{"formula": "Pt7Sn", "sg": "Fm-3m", "case": "neutral vacancy on the platinum sublattice (next to 12 Pt), 32-atom cell, Pt-rich", "xc": "PBEsol", "remark": "doubtful", "E_form [eV]": 1.44}
{"formula": "V6PtGa", "sg": "Pm-3", "case": "neutral vacancy on the gallium sublattice, 32-atom cell, from the pure elements", "xc": "r²SCAN", "E_form [eV]": 4.09}
{"formula": "MnTe2", "sg": "Cmcm", "case": "neutral carbon interstitial defect, 24-atom cell, Mn-rich", "xc": "HSE06", "remark": "doubtful: it includes the strain energy of another functional's geometry", "E_form [eV]": 3.79}
{"formula": "Sc5Pd4Ge6", "sg": "C2/m", "case": "neutral vacancy on the scandium sublattice (13-fold site), 30-atom cell, from the pure elements", "xc": "PBEsol", "E_form [eV]": 3.44}
{"formula": "TaMoRh3Co3", "sg": "P-6m2", "case": "neutral vacancy on the cobalt sublattice, 24-atom cell, from the pure elements", "xc": "r²SCAN", "E_form [eV]": 1.70}
{"formula": "Ba2GeNAs", "sg": "P21/m", "case": "neutral vacancy on the barium sublattice (3-fold site), 40-atom cell, from the pure elements", "xc": "N12", "remark": "doubtful: it includes the strain energy of another functional's geometry", "E_form [eV]": 2.96}
{"formula": "rock-salt SrS", "case": "neutral hydrogen interstitial defect, 32-atom cell, S-rich", "xc": "PBEsol", "E_form [eV]": 1.76}
{"formula": "Hf3PtCu2Zn3", "sg": "P31m", "case": "neutral platinum on the zinc site, 27-atom cell, from the pure elements", "xc": "r²SCAN", "E_form [eV]": -1.06}